Simulation summary

vacuum-separated HfO2 (100) slab containing 6 cation planes and constructed from the antipolar orthorhombic structure (space group Pbca), indexed on a 10.0 × 5.2 × 5.0 Å cell, 2×1 cell, bare / r²SCAN+rVV10 (remark: not checked against measurements) / mean cation–anion bond length in cation layer 1 (numbered from the surface, average of the two faces): 2.053 Å / mean cation–anion bond length in cation layer 2 (numbered from the surface, average of the two faces): 2.121 Å / mean cation–anion bond length in cation layer 3 (numbered from the surface, average of the two faces): 2.130 Å
a free-standing (010) film of 6 cation layers cut from antipolar orthorhombic (Pbca) Hf0.5Zr0.5O2, indexed on a 10.0 × 5.2 × 5.1 Å cell, Hf and Zr in alternate planes, in-plane lattice relaxed, with areas as cut, bare / r²SCAN+rVV10 (remark: not checked against measurements) / average bond length in cation layer 1 from the surface with the higher vacuum level: 2.053 Å / average bond length in cation layer 2 from the surface with the higher vacuum level: 2.139 Å / average bond length in cation layer 3 from the surface with the higher vacuum level: 2.145 Å / average bond length in cation layer 4 from the surface with the higher vacuum level: 2.145 Å / average bond length in cation layer 5 from the surface with the higher vacuum level: 2.137 Å / average bond length in cation layer 6 from the surface with the higher vacuum level: 2.065 Å